First-principles data

crystal, space group, theory, remark, K/μ, speed of longitudinal sound waves [km s⁻¹], transverse speed of sound [km s⁻¹], average acoustic velocity [km s⁻¹], Debye temperature [K], minimal lattice thermal conductivity (k_min) [W m-1 K-1]
Mg6NiAg5, #71, r2SCAN, "metallic, and in good metals electrons carry most of the heat", 2.29, 4.43, 2.33, 2.60, 299, 0.76
MnPt2Cu, #123, r2SCAN, "metallic, and in good metals electrons carry most of the heat", 2.41, 4.50, 2.33, 2.60, 321, 0.87
Mg4Pt2InSi, P-6m2, r2SCAN, "metallic, and in good metals electrons carry most of the heat", 1.91, 4.82, 2.68, 2.98, 337, 0.82
CaAg2AlF8, #10, r2SCAN, -, 2.48, 3.45, 1.77, 1.98, 244, 0.67
SrZn2As2, #164, r2SCAN, -, 1.61, 4.54, 2.64, 2.93, 310, 0.69
La2SnSb, #63, r2SCAN+rVV10, "metallic, and in good metals electrons carry most of the heat", 1.92, 3.90, 2.16, 2.41, 222, 0.44
LaIrF7, #14, r2SCAN, -, 1.76, 3.53, 2.01, 2.23, 264, 0.66
K4Cu3Cl10, #139, r2SCAN, "metallic, and in good metals electrons carry most of the heat", 2.36, 4.25, 2.21, 2.47, 257, 0.59
MgCd4Se5, R3m, r2SCAN+rVV10, -, 3.57, 3.76, 1.70, 1.91, 188, 0.43
Zr2Cr4Si5, #72, r2SCAN, "metallic, and in good metals electrons carry most of the heat", 1.14, 6.89, 4.38, 4.82, 594, 1.5
Ti4PdC2, #63, r2SCAN, "metallic, and in good metals electrons carry most of the heat", 1.88, 7.48, 4.17, 4.65, 588, 1.6
YAgSe2, #164, r2SCAN, -, 3.50, 3.71, 1.69, 1.90, 196, 0.47
Pt5Ge, #12, r2SCAN, "metallic, and in good metals electrons carry most of the heat", 8.39, 3.73, 1.20, 1.36, 163, 0.55
KHgAs, P63/mmc, r2SCAN+rVV10, "metallic, and in good metals electrons carry most of the heat", 1.60, 3.11, 1.82, 2.02, 195, 0.40
cervantite (SbO2), -, r2SCAN, -, 1.47, 5.58, 3.34, 3.69, 467, 1.2
ZrCr2Al4, I4/mmm, r2SCAN, "metallic, and in good metals electrons carry most of the heat", 1.20, 7.03, 4.41, 4.86, 576, 1.4
SrNb2O3(PO4)2, R-3m, r2SCAN, -, 1.66, 6.63, 3.83, 4.25, 526, 1.4
MnAl(HPO4)2(OH)·6H2O, P-1, r2SCAN+U+rVV10, -, 1.75, 5.84, 3.33, 3.70, 540, 1.7
RhIr2Zn5, #139, r2SCAN, "metallic, and in good metals electrons carry most of the heat", 2.58, 4.84, 2.45, 2.74, 343, 0.96
MgNiPt4Ga2, #123, r2SCAN, "metallic, and in good metals electrons carry most of the heat", 2.69, 4.48, 2.23, 2.50, 307, 0.85
C13H14MnNO3, #5, r2SCAN+rVV10, -, 2.18, 3.58, 1.91, 2.14, 305, 0.95
Ba2ZrGeO6, #225, r2SCAN, -, 1.64, 6.88, 3.99, 4.43, 557, 1.5
Na3Bi, Fm-3m, r2SCAN+rVV10, -, 1.78, 3.01, 1.70, 1.89, 188, 0.40
Ta2PtS6, #12, r2SCAN+rVV10, "metallic, and in good metals electrons carry most of the heat", 1.75, 3.52, 2.01, 2.23, 247, 0.58
Cu3Mn(SeO3)4, #2, r2SCAN+U, -, 1.66, 4.70, 2.72, 3.02, 394, 1.1
Ba6As3P, #14, r2SCAN+rVV10, -, 4.36, 2.88, 1.21, 1.37, 119, 0.25
Dy5Ga3, #140, r2SCAN, "metallic, and in good metals electrons carry most of the heat", 1.72, 3.63, 2.08, 2.31, 234, 0.50
YRu4As12, #204, r2SCAN, "metallic, and in good metals electrons carry most of the heat", 1.80, 5.65, 3.19, 3.55, 402, 0.97
RbVP2O7, P21/c, r2SCAN+U, -, 1.43, 5.86, 3.52, 3.90, 485, 1.3
Y3Ga7Al2, #65, r2SCAN, "metallic, and in good metals electrons carry most of the heat", 1.69, 4.91, 2.82, 3.13, 346, 0.81
Sb2F13, P-1, r2SCAN+rVV10, "metallic, and in good metals electrons carry most of the heat", 2.22, 2.42, 1.28, 1.43, 178, 0.48
Mg2Pt4Cu2B, #139, r2SCAN, "metallic, and in good metals electrons carry most of the heat", 3.48, 4.33, 1.97, 2.23, 276, 0.80